Compound & Symmetry & Functional & Net magnetic moment [μB/atom] \\
\hline
RbCr3S5 & C2/m & DFT-r2SCAN & 0.00 \\
C2H5CuO4P & P21/c & r2SCAN+rVV10 & 0.00 \\
SnIn$_{2}$Rh$_{3}$ & #164 & DFT-r2SCAN & 0.12 \\
TiPu$_{3}$K$_{4}$Te$_{8}$ & #166 & r2SCAN+rVV10 & 1.00 \\
CoLi$_{7}$N$_{4}$ & #137 & DFT-r2SCAN & 0.00 \\
Mn$_{2}$YGeSi & #107 & DFT-r2SCAN & 0.00 \\
Cu$_{4}$FeSc$_{5}$ & #123 & DFT-r2SCAN & 0.13 \\
PdCa$_{3}$Ba & #8 & DFT-r2SCAN & 0.08 \\